Relaxed structures from a DFT study of interstitial Ni at the Ga core of the perfect 60° dislocation in GaP (F-43m)

They can include metastable forms and reference structures, such as a clean host or a free molecule. Learned potentials proposed many of the starting structures, and made any amorphous part.

The defect in the dipole's cell (Ga288NiP288), relaxed in r2SCAN:
577
Lattice="18.2202 -18.9769 -0.8794 21.7806 18.9769 0.4988 0 0 15.4207" pbc="T T T"
P 23.848 -0.411 -0.235
P 22.108 -3.568 -0.014
Ga 17.608 -2.765 -0.015
Ga 24.317 -2.756 -0.01
P 20.062 -6.722 0.145
Ga 22.28 -5.937 0.125
P 15.461 -3.605 0.067
P 19.857 -16.209 0.192
Ga 15.508 -15.416 0.247
Ga 22.145 -15.412 0.192
P 22.301 -13.039 0.219
Ga 24.574 -12.278 0.237
Ga 17.868 -12.249 0.246
P 17.905 -9.887 0.246
P 24.626 -9.881 0.216
Ga 20.12 -9.088 0.204
P 26.914 -6.682 0.236
Ga 15.633 -5.952 0.201
P 29.211 -3.295 0.207
P 15.652 -13.057 0.304
Ga 26.889 -9.092 0.272
Ga 29.157 -5.76 0.273
P 10.658 -0.656 0.265
Ga 13.525 -9.118 0.359
P 13.468 -6.791 0.36
Ga 11.181 -2.926 0.385
P 11.329 -9.895 0.482
Ga 31.643 -2.636 0.486
Ga 9.105 -6.131 0.588
P 38.897 -0.418 0.637
P 6.883 -6.785 0.693
P 9.093 -3.843 0.707
P 32.256 -0.31 0.708
Ga 34.566 0.427 0.668
Ga 4.982 -2.749 0.843
P 35.065 2.761 0.806
Ga 33.121 6.77 0.924
P 5.521 -0.43 1.037
Ga 7.869 0.299 1.044
Ga 1.177 0.423 1.012
Ga 30.907 3.812 0.965
P 30.896 6.108 1.022
P 8.49 2.632 1.108
P 28.749 3.005 1.117
Ga 28.668 9.88 1.124
Ga 10.91 3.32 1.23
P 10.881 5.778 1.212
Ga 26.499 6.806 1.197
P 13.135 9.086 1.237
P 26.462 9.13 1.216
P 24.338 5.949 1.307
Ga 13.126 6.66 1.284
P 19.875 9.081 1.332
Ga 15.391 9.878 1.307
Ga 22.092 9.886 1.308
P 22.149 12.247 1.338
P 15.46 12.271 1.317
Ga 24.365 13.066 1.298
P 15.62 2.73 1.41
P 22.313 2.754 1.449
Ga 17.834 3.546 1.438
Ga 24.463 3.6 1.364
P 17.694 5.917 1.36
Ga 19.911 6.715 1.356
Ga 17.73 13.037 1.357
P 17.925 15.406 1.416
P 24.535 15.422 1.376
Ga 20.21 16.215 1.422
P 13.859 -0.51 1.494
Ga 16.007 0.372 1.59
P 20.525 -0.42 1.672
P 27.162 -0.341 1.702
Ga 22.693 0.407 1.656
P 18.754 -3.57 1.93
Ga 20.941 -2.768 1.891
P 25.575 -3.512 1.963
Ga 14.339 -2.809 1.975
Ga 27.834 -2.657 2.035
Ga 29.074 0.87 1.961
Ga 18.791 -15.405 2.128
Ga 21.195 -12.245 2.147
P 21.244 -9.872 2.133
Ga 23.485 -9.089 2.132
P 16.743 -6.74 2.13
P 23.45 -6.706 2.068
Ga 18.932 -5.931 2.063
Ga 25.69 -5.897 2.105
P 16.544 -16.23 2.162
P 18.954 -13.041 2.166
Ga 14.599 -12.239 2.245
P 28.006 -9.93 2.214
Ga 16.808 -9.092 2.178
P 30.279 -6.62 2.229
P 14.613 -9.899 2.273
Ga 12.369 -6.029 2.303
P 12.25 -3.711 2.291
Ga 10.227 -9.157 2.432
Ga 32.567 -5.885 2.362
P 32.731 -3.498 2.416
P 10.2 -6.853 2.489
Ga 35.074 -2.751 2.472
Ga 5.845 -5.968 2.645
P 35.579 -0.415 2.585
Ga 37.866 0.404 2.574
P 5.93 -3.631 2.746
Ga 8.141 -2.971 2.674
Ga 31.365 0.692 2.675
Ga 34.103 3.645 2.752
P 34.176 5.972 2.831
P 2.209 -0.398 2.934
P 31.9 2.965 2.862
P 8.759 -0.704 2.997
Ga 4.501 0.411 2.963
P 5.013 2.751 2.997
Ga 7.365 3.474 3.031
Ga 29.804 6.837 2.973
P 29.773 9.145 3.029
Ga 27.651 3.762 3.066
P 7.468 5.872 3.051
P 27.609 6.072 3.108
Ga 9.754 6.619 3.127
Ga 12.014 9.921 3.149
P 12.17 2.612 3.196
P 14.303 5.888 3.234
Ga 23.229 6.738 3.239
P 16.521 9.08 3.243
P 23.186 9.092 3.228
Ga 25.379 9.912 3.16
P 25.414 12.252 3.209
Ga 12.615 0.241 3.312
P 25.572 2.804 3.298
Ga 14.405 3.497 3.298
P 21.037 5.925 3.287
Ga 16.541 6.698 3.275
Ga 18.761 9.87 3.26
P 18.83 12.24 3.28
Ga 21.07 13.043 3.275
P 21.266 15.406 3.339
Ga 23.512 16.24 3.319
P 18.999 2.751 3.387
Ga 21.185 3.565 3.361
P 17.189 -0.424 3.563
P 23.848 -0.412 3.622
Ga 19.362 0.397 3.56
Ga 25.981 0.479 3.583
P 22.12 -3.562 3.847
Ga 17.611 -2.765 3.833
Ga 24.34 -2.756 3.847
P 15.463 -3.605 3.919
P 19.857 -16.209 4.048
Ga 22.145 -15.412 4.047
P 20.066 -6.72 3.998
Ga 22.283 -5.93 3.976
P 29.168 -3.294 4.039
Ga 15.508 -15.416 4.102
P 22.301 -13.038 4.074
Ga 24.574 -12.279 4.092
Ga 17.868 -12.248 4.1
P 17.906 -9.886 4.1
P 24.623 -9.88 4.07
Ga 20.122 -9.087 4.058
Ga 26.878 -9.076 4.114
P 26.882 -6.65 4.057
Ga 15.63 -5.952 4.055
Ga 29.136 -5.758 4.119
P 10.657 -0.656 4.119
P 15.653 -13.057 4.159
Ga 13.525 -9.118 4.214
P 13.466 -6.791 4.215
Ga 11.179 -2.926 4.239
P 11.328 -9.895 4.337
Ga 31.63 -2.633 4.33
Ga 9.106 -6.131 4.443
P 6.883 -6.784 4.549
P 38.898 -0.418 4.493
Ga 34.565 0.427 4.523
P 9.091 -3.843 4.562
P 32.251 -0.31 4.562
Ga 4.983 -2.749 4.699
P 35.065 2.761 4.661
Ga 30.907 3.813 4.82
Ga 33.121 6.77 4.779
P 5.521 -0.43 4.893
Ga 7.868 0.298 4.9
Ga 1.178 0.423 4.867
P 30.896 6.108 4.877
P 8.49 2.63 4.963
P 28.75 3.005 4.973
Ga 28.668 9.88 4.979
Ga 10.911 3.314 5.088
P 10.884 5.768 5.072
Ga 13.127 6.657 5.141
Ga 26.499 6.808 5.052
P 13.138 9.083 5.095
P 26.462 9.131 5.072
Ga 24.463 3.601 5.22
P 17.694 5.916 5.215
P 24.338 5.95 5.163
Ga 19.911 6.715 5.211
P 19.875 9.081 5.188
Ga 15.393 9.876 5.164
Ga 22.092 9.885 5.163
P 22.15 12.247 5.193
P 15.46 12.268 5.172
Ga 17.73 13.036 5.212
Ga 24.365 13.066 5.153
P 24.536 15.422 5.232
P 13.858 -0.51 5.348
P 15.619 2.73 5.264
P 22.311 2.759 5.302
Ga 17.834 3.546 5.291
P 17.929 15.404 5.272
Ga 20.213 16.215 5.278
Ga 16.006 0.372 5.444
P 20.521 -0.418 5.526
Ga 22.687 0.414 5.504
P 27.161 -0.338 5.559
Ga 20.932 -2.767 5.739
P 18.747 -3.571 5.781
P 25.57 -3.507 5.824
Ga 14.338 -2.809 5.826
Ga 29.073 0.872 5.821
P 23.447 -6.706 5.921
Ga 18.927 -5.931 5.913
Ga 27.83 -2.653 5.893
P 16.544 -16.23 6.017
Ga 18.79 -15.405 5.983
P 18.954 -13.041 6.021
Ga 21.195 -12.245 6.002
P 21.243 -9.873 5.988
Ga 16.807 -9.093 6.032
Ga 23.483 -9.089 5.986
P 16.739 -6.741 5.982
Ga 25.684 -5.892 5.955
Ga 14.599 -12.239 6.1
P 14.612 -9.9 6.127
P 28.002 -9.922 6.056
P 30.272 -6.615 6.075
P 12.249 -3.711 6.144
Ga 12.37 -6.029 6.159
Ga 32.563 -5.884 6.212
Ga 10.227 -9.157 6.287
P 10.201 -6.853 6.344
P 32.727 -3.496 6.261
Ga 35.073 -2.751 6.322
P 35.578 -0.415 6.439
Ga 37.866 0.404 6.428
Ga 5.845 -5.968 6.501
Ga 8.141 -2.971 6.53
Ga 31.365 0.693 6.532
P 5.93 -3.631 6.601
Ga 34.103 3.645 6.607
P 31.901 2.966 6.717
P 34.176 5.973 6.686
P 2.209 -0.398 6.789
Ga 4.501 0.411 6.818
Ga 29.804 6.838 6.828
P 8.76 -0.704 6.853
P 5.013 2.751 6.852
Ga 7.365 3.474 6.885
Ga 27.65 3.763 6.921
P 7.467 5.872 6.905
P 29.773 9.145 6.885
P 27.609 6.073 6.963
Ga 9.753 6.623 6.976
Ga 12.011 9.924 7.001
Ga 25.38 9.912 7.015
P 12.171 2.611 7.053
P 14.304 5.888 7.09
P 21.037 5.926 7.143
Ga 16.542 6.697 7.131
Ga 23.23 6.738 7.095
P 16.522 9.08 7.099
P 23.186 9.092 7.083
Ga 18.762 9.869 7.116
P 18.83 12.239 7.135
P 25.414 12.252 7.065
Ga 21.07 13.043 7.131
Ga 12.616 0.241 7.169
P 18.998 2.753 7.242
P 25.572 2.804 7.153
Ga 14.406 3.496 7.154
Ga 21.184 3.566 7.216
P 21.266 15.406 7.195
Ga 23.513 16.24 7.175
P 17.186 -0.423 7.417
Ga 19.359 0.399 7.413
Ga 25.98 0.479 7.441
P 23.839 -0.399 7.471
P 22.089 -3.569 7.703
Ga 17.601 -2.765 7.684
Ga 24.285 -2.744 7.673
P 20.052 -6.724 7.85
Ga 22.266 -5.939 7.822
P 15.457 -3.606 7.772
P 19.857 -16.209 7.903
Ga 22.145 -15.412 7.902
P 22.3 -13.039 7.929
Ga 24.573 -12.279 7.946
P 24.623 -9.882 7.923
Ga 20.117 -9.091 7.912
P 26.898 -6.661 7.895
Ga 15.633 -5.952 7.911
P 29.192 -3.288 7.885
Ga 15.507 -15.417 7.957
P 15.651 -13.058 8.014
Ga 17.866 -12.25 7.955
P 17.902 -9.889 7.955
Ga 26.882 -9.082 7.963
Ga 29.148 -5.75 7.976
P 10.658 -0.657 7.975
Ga 13.526 -9.118 8.069
P 13.468 -6.791 8.07
Ga 11.181 -2.926 8.095
P 11.329 -9.894 8.192
Ga 31.639 -2.633 8.181
Ga 9.106 -6.131 8.299
P 38.897 -0.418 8.347
P 6.884 -6.785 8.404
P 9.093 -3.843 8.418
P 32.255 -0.31 8.416
Ga 34.566 0.427 8.378
P 35.065 2.761 8.516
Ga 4.983 -2.749 8.554
Ga 33.122 6.771 8.634
P 5.521 -0.43 8.748
Ga 1.177 0.423 8.722
Ga 30.91 3.816 8.675
P 30.897 6.11 8.732
Ga 7.869 0.299 8.756
P 8.49 2.632 8.819
P 28.752 3.011 8.827
Ga 28.668 9.88 8.834
Ga 10.91 3.32 8.944
P 10.881 5.778 8.927
Ga 26.499 6.807 8.908
P 13.134 9.087 8.949
P 26.462 9.131 8.927
P 24.338 5.95 9.019
Ga 13.126 6.66 8.996
P 19.876 9.081 9.043
Ga 15.391 9.878 9.018
Ga 22.092 9.886 9.019
P 22.15 12.247 9.049
P 15.457 12.271 9.025
Ga 24.365 13.066 9.009
P 15.62 2.73 9.12
Ga 17.834 3.546 9.148
Ga 24.464 3.6 9.076
P 17.694 5.916 9.071
Ga 19.911 6.715 9.067
Ga 17.728 13.037 9.065
P 17.925 15.406 9.125
P 24.536 15.422 9.088
Ga 20.21 16.215 9.132
P 13.859 -0.511 9.205
P 22.311 2.762 9.158
Ga 16.007 0.372 9.3
P 20.516 -0.414 9.38
P 27.169 -0.333 9.413
Ga 22.682 0.419 9.357
P 18.728 -3.574 9.633
P 25.611 -3.506 9.568
Ga 20.902 -2.763 9.592
Ga 25.644 -5.93 9.737
Ga 14.34 -2.809 9.684
Ga 27.852 -2.647 9.732
Ga 29.077 0.879 9.675
Ga 18.789 -15.407 9.838
P 21.233 -9.88 9.843
Ga 23.47 -9.102 9.835
P 16.742 -6.742 9.84
P 23.42 -6.725 9.761
Ga 18.932 -5.932 9.775
P 16.543 -16.231 9.872
P 18.951 -13.044 9.876
Ga 21.191 -12.25 9.857
P 27.997 -9.905 9.917
Ga 16.807 -9.093 9.889
P 30.277 -6.61 9.932
Ga 14.599 -12.239 9.955
P 14.613 -9.9 9.983
Ga 12.37 -6.03 10.015
P 12.251 -3.711 10
Ga 10.228 -9.157 10.142
Ga 32.567 -5.88 10.068
P 32.727 -3.493 10.119
P 10.201 -6.853 10.2
Ga 35.071 -2.75 10.178
P 35.578 -0.415 10.295
Ga 37.865 0.404 10.284
Ga 5.845 -5.968 10.356
Ga 8.142 -2.971 10.385
Ga 31.367 0.693 10.387
P 5.931 -3.631 10.457
Ga 34.104 3.645 10.463
P 34.176 5.973 10.541
P 2.209 -0.398 10.644
P 31.902 2.966 10.572
P 8.76 -0.704 10.708
Ga 4.501 0.412 10.673
P 5.013 2.752 10.707
Ga 7.365 3.476 10.741
Ga 29.805 6.837 10.684
P 29.774 9.145 10.74
Ga 27.652 3.764 10.777
P 7.467 5.876 10.761
P 27.609 6.073 10.819
Ga 9.752 6.632 10.835
P 12.171 2.613 10.908
P 14.303 5.889 10.945
P 23.186 9.092 10.939
Ga 12.012 9.93 10.857
Ga 25.38 9.912 10.871
P 25.414 12.252 10.92
Ga 12.616 0.241 11.023
P 25.574 2.802 11.01
Ga 14.406 3.497 11.009
P 21.038 5.925 10.999
Ga 16.542 6.699 10.986
Ga 23.23 6.738 10.95
P 16.521 9.081 10.953
Ga 18.761 9.87 10.971
P 18.828 12.24 10.99
Ga 21.069 13.044 10.985
P 21.265 15.406 11.05
Ga 23.512 16.24 11.03
P 18.998 2.753 11.099
Ga 21.184 3.565 11.074
P 17.187 -0.424 11.274
P 23.848 -0.377 11.327
Ga 19.359 0.4 11.272
Ga 25.999 0.477 11.3
P 22.057 -3.557 11.547
Ga 17.605 -2.765 11.547
Ga 24.228 -2.696 11.471
Ni 25.842 -4.36 11.588
P 15.459 -3.606 11.631
P 20.074 -6.718 11.71
Ga 22.297 -5.923 11.688
P 19.857 -16.209 11.758
Ga 15.508 -15.416 11.813
Ga 22.146 -15.411 11.757
P 22.301 -13.037 11.784
Ga 24.575 -12.275 11.802
Ga 17.868 -12.248 11.811
P 17.906 -9.886 11.811
P 24.614 -9.873 11.779
Ga 20.121 -9.086 11.77
Ga 26.861 -9.058 11.819
P 26.893 -6.595 11.781
Ga 15.632 -5.953 11.767
Ga 29.157 -5.746 11.835
P 29.189 -3.283 11.752
P 10.659 -0.657 11.831
P 15.652 -13.057 11.869
Ga 13.525 -9.119 11.925
P 13.467 -6.791 11.926
P 11.328 -9.896 12.048
Ga 11.182 -2.926 11.95
Ga 31.633 -2.63 12.041
Ga 9.106 -6.131 12.154
P 38.897 -0.418 12.203
Ga 34.566 0.429 12.234
P 6.884 -6.784 12.259
P 9.094 -3.843 12.273
P 32.256 -0.308 12.273
Ga 4.983 -2.749 12.409
P 35.066 2.762 12.371
Ga 30.908 3.811 12.53
Ga 33.121 6.769 12.489
P 5.521 -0.43 12.603
Ga 7.869 0.299 12.61
Ga 1.177 0.423 12.577
P 30.896 6.106 12.588
P 8.49 2.632 12.674
P 28.75 3.001 12.682
Ga 28.668 9.88 12.69
Ga 10.91 3.319 12.797
P 10.882 5.777 12.779
Ga 13.126 6.661 12.85
Ga 26.499 6.807 12.763
P 13.135 9.088 12.803
P 26.462 9.131 12.783
Ga 24.464 3.6 12.931
P 17.694 5.917 12.926
P 24.338 5.949 12.873
Ga 19.911 6.715 12.922
P 19.875 9.081 12.898
Ga 15.391 9.879 12.873
Ga 22.092 9.886 12.874
P 22.149 12.247 12.903
P 15.458 12.272 12.88
Ga 17.729 13.038 12.921
Ga 24.364 13.066 12.864
P 24.535 15.422 12.942
P 15.62 2.73 12.976
P 22.312 2.758 13.016
Ga 17.834 3.546 13.004
P 17.925 15.406 12.981
Ga 20.209 16.215 12.987
P 13.86 -0.51 13.06
P 20.519 -0.415 13.238
Ga 16.007 0.372 13.157
Ga 22.686 0.413 13.228
P 27.166 -0.354 13.272
P 18.739 -3.572 13.498
Ga 14.341 -2.809 13.541
Ga 20.917 -2.762 13.46
Ga 29.07 0.867 13.533
P 23.45 -6.709 13.641
Ga 18.934 -5.932 13.627
P 25.671 -3.562 13.635
Ga 27.881 -2.666 13.641
P 16.544 -16.23 13.727
Ga 18.79 -15.406 13.693
P 18.954 -13.041 13.732
Ga 21.194 -12.246 13.713
P 21.24 -9.875 13.7
Ga 16.808 -9.093 13.744
Ga 23.478 -9.09 13.702
P 16.744 -6.741 13.694
Ga 25.696 -5.935 13.746
Ga 14.599 -12.239 13.811
P 14.613 -9.9 13.838
P 27.997 -9.905 13.764
P 30.284 -6.612 13.791
Ga 12.37 -6.03 13.87
Ga 32.57 -5.88 13.926
P 12.251 -3.711 13.857
Ga 10.227 -9.158 13.997
P 32.728 -3.492 13.976
Ga 35.071 -2.75 14.035
P 10.201 -6.853 14.055
P 35.579 -0.414 14.15
Ga 37.866 0.404 14.139
Ga 5.844 -5.968 14.211
Ga 8.142 -2.971 14.24
Ga 31.364 0.691 14.243
P 5.931 -3.631 14.311
Ga 34.103 3.644 14.318
P 31.9 2.963 14.428
P 34.176 5.972 14.396
P 2.209 -0.398 14.499
Ga 4.501 0.412 14.528
Ga 29.805 6.837 14.538
P 8.76 -0.704 14.562
P 5.014 2.752 14.562
Ga 7.365 3.477 14.596
Ga 27.651 3.76 14.63
P 7.467 5.876 14.616
P 29.774 9.144 14.595
P 27.609 6.071 14.673
Ga 9.752 6.633 14.684
Ga 12.012 9.929 14.711
Ga 25.379 9.912 14.726
P 12.171 2.613 14.762
P 14.303 5.889 14.799
Ga 16.541 6.699 14.841
Ga 23.229 6.738 14.805
P 16.521 9.082 14.808
P 23.186 9.092 14.793
Ga 18.761 9.87 14.826
P 18.828 12.241 14.845
P 25.414 12.252 14.775
Ga 21.069 13.044 14.841
Ga 12.615 0.241 14.878
P 25.573 2.801 14.863
Ga 14.406 3.498 14.864
Ga 21.185 3.564 14.93
P 21.038 5.925 14.854
P 21.264 15.407 14.905
Ga 23.511 16.24 14.885
P 18.999 2.753 14.954
P 17.189 -0.424 15.13
Ga 19.361 0.399 15.13
Ga 25.983 0.475 15.146
